Calculated properties

With ωB97X-D3(BJ), we obtain for the transition state for the gas-phase abstraction reaction AlH(CH3)2 + CH3 → Al(CH3)2 + CH4 (via the spin-doublet route) a magnitude of the imaginary frequency of 1204 cm-1, a Al-C distance (additional bond between the two reactants) of 2.24 Å, a Al-C Mayer bond order (additional bond between the two reactants) of 0.53, a total Hirshfeld charge on the first reactant's atoms of -0.02 e and a net spin population on the first reactant's atoms of 0.63.
Calculations on gaseous HfCp2(OMe)⁻ (singlet, anion of: bis(cyclopentadienyl)(methoxo)hafnium) with r2SCAN-D4//ωB97X-D3(BJ) (remark: more diffuse functions might bind the anion more; the ion is at best metastable) yield an electronic energy of the triplet relative to the singlet of 0.31 eV.
With a collision-limit estimate on PBE0-D3(BJ), we obtain for the gas-phase reaction V(NtBu)(OEt)3 → V(NtBu)(OEt)2 + OEt (remark: not checked against measurements) a log10 of an upper bound on the high-pressure rate constant in s⁻¹ (200 °C) of -15.0, a log10 of an upper bound on the high-pressure rate constant in s⁻¹ (300 °C) of -8.5 and a log10 of an upper bound on the high-pressure rate constant in s⁻¹ (400 °C) of -4.0.
Calculations on a Si atom (bonded to 1 O at 1.65 Å, 1 N at 1.79 Å and 2 C at 1.80 to 1.92 Å; 1.8 Å from the defect's centre; 0.7 Å into the 4H-SiC from the interface) at a C dangling bond (backed by three Si) (charge -1; 0.7 Å into the 4H-SiC from the interface) in a stack of nitrided 4H-SiC(11-20)/SiO2 stack with r2SCAN ΔSCF on HSE06 geometries (remark: atoms' shifts narrowly missed their lab check; one small model of the interface; the frozen core made Si's shifts 12% too large in test molecules) yield a core-level Si 2p binding-energy shift (relative to the mean line inside the 4H-SiC without the defect) of -0.05 eV.
With optB88-vdW//r2SCAN+rVV10, we obtain for H2 adsorbed on methylated amorphous SiO2 (a model of SiOCH), with 2.8 Si-CH3 and 1.4 OH per nm², carrying the product of O-H* + RuCpEt(CO)2 → O-RuEt(CO)2* + CpH (1.45 nm² cell) (remark: not checked against measurements; one patch of a glass that a learned potential made; the adsorbed molecule has a nearly broken bond; the slab may have a lower form) a molecular adsorption energy (negative if bound) of 0.08 eV.
Calculations on interstitial Si in zinc-blende SiGe (space group F-43m) (an ordered alloy, net spin 1 μB at charge +1 and 0 μB at charge 0) with DD-r2SCAN (remark: one charge is never the lowest (negative U)) yield a transition level above valence band (+1/0) of 0.14 eV and a transition level below conduction band (+1/0) of 0.96 eV.
Calculations on the reaction MoCl5 → MoCl4* + Cl* (dissociative adsorption) on bare Nb(110) (1.23 nm² cell) with rev-vdW-DF2//r2SCAN+rVV10 (remark: not checked against measurements; other bonds change too) yield a reaction energy (from the separated reactants to the product) of -9.31 eV.
Calculations on the reaction O-H* + MoCl5 → O-MoCl4* + HCl at a full inhibitor layer of butanethiol (bound by BuSH + OH* → C4H9S* + H2O; 4.1 per nm²), less one molecule per cell, on amorphous MoO3 slab with a surface OH density of 4.1 per nm², modeling the native oxide on molybdenum (1.46 nm² slab cell, gas phase at 10 Pa) with transition-state theory on r2SCAN+rVV10 (remark: not checked against measurements; from a constrained structure, not a true saddle; one patch of a glass that a learned potential made; the products lie above the transition state; with estimated vibrations) yield a Arrhenius activation energy of the reaction from the adsorbed state (400 °C) of 0.46 eV, a log10 of the prefactor of the reaction from the adsorbed state in s⁻¹ (400 °C) of 13.6, a log10 of the rate constant of the reaction from the adsorbed state in s⁻¹ (400 °C) of 10.2 and a log10 of the reaction probability per collision (400 °C) of -1.7.
With DFT-LDA, we obtain for P21/c ZrO2 with 6.25% of the cations replaced by Cd, charge-balanced by O vacancies at 3.12% site concentration (fully relaxed Zr30Cd2O62 supercell, one special quasi-random structure) a mean static permittivity (at fixed strain) of 19.0, a lowest principal static permittivity (at fixed strain) of 16.3, a middle principal static permittivity (at fixed strain) of 19.9 and a highest principal static permittivity (at fixed strain) of 20.9.
With RPBE//rev-vdW-DF2, we obtain for Ta(CH3)3Cl2* + Al(CH3)2Cl* -> Ta(CH3)3Cl* + Al(CH3)2Cl2* on Al-terminated Al3Ta (110) (remark: an adsorbed state has a lower form, perhaps behind a barrier; only an estimate, as no saddle converged; further bonds break past the saddle) an activation barrier from the separately adsorbed reactants of 1.19 eV.
With PBEsol (partly with r2SCAN force constants) + T-matrix and Boltzmann transport, we obtain for C on Al's site in AlSb (space group F-43m) (charge +1, no free-carrier scattering) (remark: the same calculation in r2SCAN missed its lab check on dopants that give free carriers; the defect's scattering is probably a little low) a lattice thermal conductivity at 300 K (1e17 defects/cm³) of 40.7 W/(m K), a lattice thermal conductivity at 300 K (1e18 defects/cm³) of 40.3 W/(m K), a lattice thermal conductivity at 300 K (1e19 defects/cm³) of 37.1 W/(m K), a lattice thermal conductivity at 300 K (1e20 defects/cm³) of 25.4 W/(m K) and a lattice thermal conductivity at 300 K (1e21 defects/cm³) of 12.2 W/(m K).
Calculations on monoclinic HfO2 of space group P21/c doped with Gd (12.5% of cation sites) and Si (6.25% of cation sites), compensated by vacancies on 3.12% of O sites (fully relaxed Hf26Gd4Si2O62 supercell, one special quasi-random structure) with GGA-PBEsol (remark: not checked against measurements; 4f levels left out) yield a theoretical band gap (counting any defect levels) of 3.7 eV.
With HSE06-D3(BJ)//r2SCAN+rVV10, we obtain for the reaction Hf(NMe2)4 → Hf(NMe2)3* + NMe2* (Hf(NMe2)4 = tetrakis(dimethylamido)hafnium) on amorphous WO3 with 4.1 × 10¹⁴ OH/cm² (model of W native oxide) (1.46 nm² supercell) (remark: r2SCAN+rVV10 missed its lab check on barriers; a lower path may exist; one patch of a glass that a learned potential made) an activation barrier (from the adsorbed state) of 0.06 eV and a transition-state energy (relative to the separated reactants) of -1.61 eV.
Calculations on one NH3 molecule in amorphous SiBCN with 8% H (modelled as Si28B24N54C8H10) (at one cell's lowest site, centred 2.45 Å from the nearest atom of the undisturbed glass, closest contact H to N 1.75 Å, at rest) with r2SCAN+rVV10 (remark: the glass is a bond-switching model; for the intact gas, which may also react with the glass) yield a harmonic wavenumber of the guest with the glass held still (7th highest mode) of 1000 cm-1, a harmonic wavenumber of the guest with the glass held still (8th highest mode) of 880 cm-1, a harmonic wavenumber of the guest with the glass held still (9th highest mode) of 510 cm-1, a harmonic wavenumber of the guest with the glass held still (10th highest mode) of 420 cm-1, a harmonic wavenumber of the guest with the glass held still (11th highest mode) of 320 cm-1 and a harmonic wavenumber of the guest with the glass held still (12th highest mode) of 220 cm-1.
Calculations on the dissociation of CHI3 into CI3 and H in the gas phase with B2GP-PLYP-D3(BJ)//ωB97X-D3(BJ) (remark: not checked against measurements) yield a bond dissociation energy at 0 K of 3.79 eV.
With RPBE//rev-vdW-DF2, we obtain for the detachment of trimethylenemethane from Ru(tmm)(CO)3 to form Ru(CO)3 on Ru(0001) (reactant and both products adsorbed) (tmm: trimethylenemethane) (remark: this method puts whole depositions too far uphill) a reaction energy (each species adsorbed separately) of -1.01 eV.
Calculations on gaseous RhMe(CO)4 (name: tetracarbonyl(methyl)rhodium) with ωB97X-D3(BJ) yield a shortest Rh-C distance (center to ligand) of 1.959 Å, a longest Rh-C distance (center to ligand) of 2.133 Å, a smallest C-Rh-C angle of 84 degrees and a largest C-Rh-C angle of 180 degrees.
With scalar-relativistic CCSD(T), we obtain for the Co + Tl system (two neutral atoms in free space) (lowest electronic state found, relative to the separated-atom limit) (remark: not checked against measurements; lacks spin-orbit coupling, which matters here; less sure, as one determinant describes the pair poorly) an interaction energy (1.3 Å apart) of 50.77 eV, an interaction energy (1.4 Å apart) of 32.71 eV and an interaction energy (1.5 Å apart) of 21.45 eV.
With ωB97M-V//r2SCAN+rVV10, we obtain for the reaction Zn* + 2 F* + 2 Hhfac(g) → Zn vacancy + Zn(hfac)2(g) + 2 HF(g) at a top Zn atom (originally bonded to 5 F) on ZnF2 (110) surface (1.65 nm² surface cell) (remark: r2SCAN+rVV10 missed its lab check on which materials etch; a structure isn't fully relaxed) an overall reaction energy per atom removed of 2.52 eV.
Calculations on a random distribution of Si on the Co sublattice of cobalt (space group P63/mmc) (6.2 defects per 100 lattice sites, initialized ferromagnetically) with r2SCAN on PBEsol geometries (remark: this functional tends to overestimate metals' moments) yield a mean size of an atom's magnetic moment of 1.60 μB and a largest size of an atom's magnetic moment of 1.80 μB.
Calculations on substitutional N_O defect at the (010) 180° domain wall of Pca2_1 HfO2 (tetragonal order parameter of equal sign on both sides, polar layers in registry, charge q = -1, defect at (0.25, 0.75, 0.25) referred to the nonpolar parent cell, O site (CN 3), 53 Å² of wall per defect, wall moves by O shifting within its tetrahedral cation cage) with LDA on r2SCAN+rVV10 geometries (remark: not checked against measurements) yield a barrier for the same area of wall without the defect of 0.191 eV.
Calculations on an H-occupied O vacancy in amorphous Ga-Zn oxide with Ga:Zn = 1:5 (defect charge 0, H bridging Zn and Ga at 1.68 and 1.77 Å respectively, H to nearest O 2.54 Å) with r²SCAN (remark: a learned potential made the glass) yield a Bader charge of H of -0.41 e.
Calculations on single Nb atom on free-standing ML 1H-MoSe2 with a pair of nearest-neighbour vacant Se columns with rev-vdW-DF2 on r2SCAN+rVV10 geometries (remark: not checked against measurements; a trap on the path costs more to leave; leaving the opening costs more) yield a barrier to pass through the sheet from where it lands of 0.47 eV.
With r2SCAN ΔSCF on r2SCAN+rVV10 geometries, we obtain for a C atom (bonded to 3 H and N; C-N 1.46 Å) of intact adsorbed Hf(NMe2)4 on bare monoclinic ZrO2(-111) (coverage 0.75 per nm²) (remark: its lab check passed, but had no case like this) a core-level C 1s binding energy (from the vacuum level of the adsorbate-free surface, calibrated to one measured line) of 290.67 eV.